Calculated properties

Calculations on an O atom (bonded to 3 Ga at 1.92 to 2.23 Å and 1 Al at 1.94 Å; 0.1 Å from the defect's centre; 1.4 Å into the Al0.25Ga0.75N from the interface at the Ga face (0001) of Al0.25Ga0.75N) at an N vacancy (charge +3; 1.5 Å into the Al0.25Ga0.75N from the interface at the Ga face (0001) of Al0.25Ga0.75N) in a stack of Al2O3 on Al0.25Ga0.75N(0001) with PBEsol ΔSCF on HSE06 geometries (remark: atoms' shifts narrowly missed their lab check; one small model of the interface; the glass has partly ordered; includes a wider rearrangement of the stack; atoms move off their sites; includes this model's interface dipole) yield an O 1s CLS, screening part (ref. mean line inside defect-free a-Al2O3) of -1.19 eV.
With PBEsol ΔSCF on HSE06 geometries, we obtain for an O atom (bonded to 1 Si at 1.59 Å and 1 In at 2.00 Å with an angle of 144°; 2.6 Å from the defect's centre; 1.1 Å into the amorphous SiO2 from the interface) at an O vacancy (charge +2; 1.3 Å into the amorphous InGaZnO4 from the interface) in a stack of bilayer of a-SiO2 on top of a-InGaZnO4 (remark: atoms' shifts narrowly missed their lab check; one small model of the interface; includes a wider rearrangement of the stack; atoms move off their sites) a final-state relaxation contribution to the O 1s BE shift vs. the same atom with no defect of -0.10 eV.
With PBEsol ΔSCF on HSE06 geometries, we obtain for an O atom (bonded to 3 Si at 1.80 to 1.86 Å; 4.7 Å from the defect's centre; 4.7 Å into the amorphous SiO2 from the interface) at an O vacancy (charge +2; 4.6 Å into the amorphous SiO2 from the interface) in a stack of o-phase Hf0.5Zr0.5O2(100) on an amorphous SiO2 layer (remark: atoms' shifts narrowly missed their lab check; one small model of the interface; the alloy is an ordered stand-in; atoms move off their sites) a final-state relaxation contribution to the O 1s BE shift vs. the same atom with no defect of -0.46 eV.
Calculations on a surface O atom (bonded to 2 H and Zn; donating 2 H bonds to O; 0.6 Å above the adsorbate-free surface's top heavy atom) beside reacted EtOH (split into C2H5O (on Zn) and H (on O)) on hydroxylated wurtzite ZnO(0001), with 5.6 bridging OH per nm² (coverage 0.92 per nm²) with r²SCAN ΔSCF on r²SCAN+rVV10 geometries (remark: the slab has an unscreened polarization field; other products may be lower) yield a final-state relaxation term in BE(O 1s) − BE(substrate O 1s) of 1.63 eV.
Calculations on an O atom (bonded to 3 Si at 1.77 to 1.81 Å; 4.0 Å from the defect's centre; 4.0 Å into the amorphous SiO2 from the interface) at an O vacancy (charge +2; 3.5 Å into the amorphous SiO2 from the interface) in a stack of monoclinic-phase (001) HfO2 on top of a-SiO2 with PBEsol ΔSCF on HSE06 geometries (remark: atoms' shifts narrowly missed their lab check; one small model of the interface; includes a wider rearrangement of the stack; atoms move off their sites; includes this model's interface dipole) yield an O 1s core-level shift due to final-state effects, taking as reference the mean line inside the defect-free monoclinic HfO2 layer of 1.23 eV.
Calculations on an O atom (bonded to 3 Al at 1.68 to 1.98 Å; 2.6 Å from the defect's centre; 2.9 Å into the amorphous Al2O3 from the interface at the Ga face (0001) of GaN) at an O vacancy (charge +2; 4.8 Å into the amorphous Al2O3 from the interface at the Ga face (0001) of GaN) in a stack of Al2O3 film on the GaN(0001) substrate with PBEsol ΔSCF on HSE06 geometries (remark: atoms' shifts narrowly missed their lab check; one small model of the interface; the glass has partly ordered; includes a wider rearrangement of the stack) yield an O 1s CLS, screening part (ref. mean line inside defect-free a-Al2O3) of -0.08 eV.